Computed values

densified non-crystalline SiO2, one NO molecule, one supercell's bottleneck, ring window of 8 Si + 8 O atoms, centered 2.05 Å from the nearest atom of the guest-free host, minimum contact distance d(O–O) = 2.46 Å by transition-state theory on r2SCAN+rVV10 (remark: not checked against measurements; the glass is a bond-switching model; the search can miss sites where the gas takes an electron or reacts; uncertain by an order of magnitude or more; a real film may be far more permeable) => log₁₀[P/(mol m⁻¹ s⁻¹ Pa⁻¹)] (that cell, dilute gas, 25 °C) -43.0, log₁₀[P/(mol m⁻¹ s⁻¹ Pa⁻¹)] (that cell, dilute gas, 200 °C) -32.9, log₁₀[P/(mol m⁻¹ s⁻¹ Pa⁻¹)] (that cell, dilute gas, 400 °C) -27.8, log₁₀[P/(mol m⁻¹ s⁻¹ Pa⁻¹)] (that cell, dilute gas, 900 °C) -22.5